First-principles data

With HSE, we obtain for a film with its surfaces parallel to the (010) planes of CaO₃ (around 9 angstroms thick, outermost oxygen swapped out for selenium) a calculated band gap of 2.97 eV.
Calculations on Na₅Cl₄Br (C2/m, no. 12) with GGA-PBEsol yield a cell volume per atom of 22.8 Å3/atom.
Calculations on Tl at the Sn position (Tl_Sn) (next to 6 Se) in Sn₂Ge₃SSe₄ (Cm, no. 8) (on 1 of 6 sublattice sites) with GGA-PBEsol yield a calculated E_gap (HOMO-LUMO) of 0.000 eV.
Calculations on the (100) FeLaSi₂ surface (Cmcm, no. 63) (10.3 Å slab) with GGA-PBEsol yield a magnetic moment per atom of 0.18 μB per atom.